* IGZO (InGaZnO₄) (P2/m, No. 10), W_In-Li_Zn associate, with its cations ordered, in its lowest form at each charge: DD-r²SCAN (remark: the supercell may bias an open shell's anisotropy; not checked against measurements) slope of the defect formation energy versus biaxial strain in the (001) plane (tensile positive) for charge state 0 39 meV/%, ∂E_form/∂ε for [100] uniaxial loading with free lateral relaxation, tensile strain positive, charge 0 -7 meV/%
* low-cristobalite SiO₂(101) (single-silanol coverage: 4.9 nm⁻²), band of the antisymmetric C-H stretch of CH3 bonded to N (the lower in wavenumber of 2 such; 5 modes per cell) at the reacting site after the step O-H* + HfCp(NMe2)3 → O-Hf(C5H5)(NMe2)2* + HNMe2, 1.6 nm² cell: PBEsol (remark: not checked against measurements; the product may have lower forms) IR intensity per cell from the dynamic dipole normal to the surface 30 km/mol